Calculated properties

The initial uptake of bis(cyclopentadienyl)dihydridomolybdenum with no inhibitor on bare TiN(100) vs. a-SiO₂, σ(OH) = 4.1 nm⁻² (precursor pressure of 10 Pa) was studied in transition-state theory on optB88-vdW//r²SCAN+rVV10 (no better than guessing on published processes) (remark: r2SCAN+rVV10 missed its lab check on sticking probabilities; first steps on ideal surfaces, not a film's selectivity; one patch of a glass that a learned potential made; the slab has a lower form; this approach missed its lab check on selectivity; uptake on SiO2 may be too high; uptake on TiN(100) may be too high), where its log₁₀ of the uptake-rate ratio of TiN(100) to SiO₂ at 350 °C equals 3.1.